DFT results

Q: What does r2SCAN meta-GGA give for UAs2 (space group P4/nmm)?
A: The net magnetic moment is 0.5 μB/atom.

Task: estimate the DFT (PBEsol) result for Nb2Ta2HfC5 (space group No. 12).
Answer: volume 11 Å³/atom

Task: estimate the DFT (PBEsol) result for Ti3SiO (space group Cmcm).
Answer: density of states within about 0.4 eV of the Fermi level 0.533 states/eV per atom

Q: What does r2SCAN meta-GGA give for the point defect Si_Ge in ZnCdGeO4 (space group No. 24) (1 in 4)?
A: The substitution energy is -3.5 eV.

Q: What does PBEsol+DMFT give for the point defect Cu_Fe in AlFeRu2 (space group No. 166) (1 in 8)?
A: The largest lasting moment of a d shell in the paramagnet is 2.582 μB and the largest instantaneous moment of a d shell is 2.823 μB.

Q: What does DFT-LDA give for the point defect Bi_Au in L12 Cu3Au (space group No. 221) (1 in 8)?
A: The density of states within about 0.4 eV of the Fermi level is 0.278 states/eV per atom.

Q: What does r2SCAN meta-GGA give for the (010) surface of La5CoAu2 (space group Pbam) (12.4 Å film)?
A: The density of states within about 0.2 eV of the Fermi level is 0.943 states/eV per atom.

Q: What does HSE06 hybrid DFT give for AlBiO3 (space group No. 62)?
A: The theoretical smallest direct gap is 3.699 eV.

Task: estimate the r2SCAN meta-GGA result for the (11-20) surface of LiBaP (space group P-6m2) (4.4 Å film).
Answer: surface energy 0.5 J/m2

Q: What does HSE12 give for a (11-20) slab of BiKTe2 (space group No. 166) (4.5 Å film)?
A: The ionization energy is 5.0 eV.

Task: estimate the DFT-LDA result for a neutral Nb-on-Ru antisite in Nb3MoRu2 (space group P4/mmm) (24-atom cell, from the pure elements) (remark: doubtful: it includes the strain energy of another functional's geometry).
Answer: formation energy -0.5 eV

Task: estimate the r2SCAN+rVV10 result for a (001) slab of Pb2HgBr4 (space group No. 12) (14.4 Å film).
Answer: surface energy 0.2 J/m2

Q: What does HSE06 hybrid DFT give for a (100) slab of TaHfSi (about 11 Å thick (on the ordered crystal's own axes), with Zr for the outermost Ta)?
A: The density of states within about 0.2 eV of the Fermi level is 0.540 states/eV per atom.

Task: estimate the r2SCAN+rVV10 result for Mg substituting for Mo in Mo3Al2C (space group P4132) (1 in 12).
Answer: density of states within about 0.4 eV of the Fermi level 0.508 states/eV per atom

Q: What does DFT (PBEsol) give for ZnCu2Au (space group No. 47) (remark: without LO-TO splitting)?
A: The highest zone-center phonon frequency is 215 cm-1.

Task: estimate the r2SCAN+D3(BJ) result for a sheet of YHBrI (space group P-3m1) (3 layers) (remark: doubtful).
Answer: ionization energy 6.3 eV

Q: What does r2SCAN+SOC give for a (110) slab of Ir3Ru (space group No. 123) (9.5 Å film)?
A: The surface energy is 3.2 J/m2.

Task: estimate the HSE06 hybrid DFT result for the point defect Al_Mo in MoNbSi2C4 (space group No. 156) (1 in 4).
Answer: substitution energy -1.6 eV

Task: estimate the HSE06 hybrid DFT result for the point defect Pb_Bi in Bi4PdRh (space group No. 123) (1 in 16).
Answer: substitution energy 0.3 eV

Task: estimate the rev-vdW-DF2 result for Ag3CuN4C4O4 (space group No. 2).
Answer: formation energy 0.3 eV/atom

Task: estimate the PBEsol+DMFT result for WMo3 (space group Fm-3m).
Answer: largest lasting moment of a d shell in the paramagnet 0.078 μB and largest instantaneous moment of a d shell 1.744 μB

Task: estimate the r2SCAN meta-GGA result for a (110) slab of FeVTa2 (space group No. 225) (10.8 Å film).
Answer: density of states within about 0.2 eV of the Fermi level 1.088 states/eV per atom

Task: estimate the PBEsol+SOC result for a (001) slab of rock-salt uranium antimonide (15.2 Å film).
Answer: density of states within about 0.2 eV of the Fermi level 3.190 states/eV per atom, largest spin moment on one atom 2.069 μB and largest orbital moment on one atom, in size 3.178 μB

Q: What does rVV10 give for La2SeF2Cl2 (space group R-3m)?
A: The mean electron effective mass is 0.88 m_e.